Calculated properties

Within DFT-r2SCAN, S(O) in monoclinic InGaZnO4 (IGZO) in #10 (Ga and Zn ordered in rows, charge 0, Cs symmetry) (remark: the structure may be metastable in r2SCAN) is found to have a d(S–Ga) at the defect of 2.223 angstrom and a net μ_spin of 0 μ_B.